First-principles data

AlN, V_N (q = 0), 48 atoms per supercell by DFT-PBEsol → net μ_spin per cell 1 Bohr magnetons, largest atomic spin magnetic moment 0.042 Bohr magnetons
MgZnSi2O6 [R3], V substituting for Si (site 1 of 2), 25% V by DFT-PBEsol → net μ_spin per cell 1 Bohr magnetons, largest atomic spin magnetic moment 0.771 Bohr magnetons
LiBO2 [I-42d], Zn substituting for B, 25% Zn by DFT (LDA) → net μ_spin per cell 1 Bohr magnetons, largest atomic spin magnetic moment 0.103 Bohr magnetons
monoclinic AuAlV₂O₇ [C2], Zr_V, substituted fraction x = 1/6 by revPBE → net μ_spin per cell 1 Bohr magnetons, largest atomic spin magnetic moment 0.443 Bohr magnetons
tetragonal KSn₂Br₅ [I4/mcm], V_Br (q = 0) (4-fold site), 32 atoms per supercell by DFT-PBE (remark: doubtful) → net μ_spin per cell 0.482 Bohr magnetons, largest atomic spin magnetic moment 0.105 Bohr magnetons
LaSc2RuO6 [R3], Sn substituting for Ru, 1 in 4 by DFT-PBEsol → net μ_spin per cell 2 Bohr magnetons, largest atomic spin magnetic moment 0.403 Bohr magnetons
monoclinic ordered Sc₀.₅Al₀.₅N [C2/m], Ge_N (next to 4 Al and 2 Sc), substituted fraction x = 1/16 by DFT-PBEsol (remark: doubtful) → net μ_spin per cell 0.314 Bohr magnetons, largest atomic spin magnetic moment 0.081 Bohr magnetons
KLaTi2O6 [Amm2], P substituting for O (site 1 of 3), 8.33% P by RPBE → net μ_spin per cell 0.949 Bohr magnetons, largest atomic spin magnetic moment 0.269 Bohr magnetons
GeSi5N8 [I-4], C substituting for N (next to 1 Ge and 2 Si), 1 in 16 by DFT-PBEsol → net μ_spin per cell 1 Bohr magnetons, largest atomic spin magnetic moment 0.347 Bohr magnetons
rhombohedral TiAl₃O₆ [R3], V_Al (q = 0) (site 1 of 3), 40 atoms per supercell by DFT-PBEsol → net μ_spin per cell 1 Bohr magnetons, largest atomic spin magnetic moment 0.199 Bohr magnetons
monoclinic Ba₂LaNbO₆ [C2/m], V_La (q = 0), 40 atoms per supercell by r2SCAN+D3(BJ)-ATM → net μ_spin per cell 3 Bohr magnetons, largest atomic spin magnetic moment 0.597 Bohr magnetons
TiGeO4 [Cmmm], neutral Ge vacancy, 24-atom cell by DFT-PBEsol → net μ_spin per cell 4 Bohr magnetons, largest atomic spin magnetic moment 0.849 Bohr magnetons
BaSnO3 [Cmmm], neutral Ba vacancy, under -1.2% of biaxial strain in the (110) plane, 30-atom cell by DFT-PBE (remark: doubtful: the moment doesn't fit the electron count, so bands are partly filled on this k-mesh) → net μ_spin per cell 1.34 Bohr magnetons, largest atomic spin magnetic moment 0.096 Bohr magnetons
trigonal WSSe [P3̄m1], Cl_S, substituted fraction x = 1/8 by DFT-PBE (remark: doubtful) → net μ_spin per cell 0.164 Bohr magnetons, largest atomic spin magnetic moment 0.047 Bohr magnetons
trigonal ordered Mg₀.₅Zn₀.₅O [P3m1], Cu_Zn (site 1 of 2), substituted fraction x = 1/8 by PBE+D3(BJ) → net μ_spin per cell 1 Bohr magnetons, largest atomic spin magnetic moment 0.559 Bohr magnetons
ordered InTe₀.₅Se₀.₅, P_Te in a sheet, 25% P doping by PBE+D4 → net μ_spin per cell 1 Bohr magnetons, largest atomic spin magnetic moment 0.189 Bohr magnetons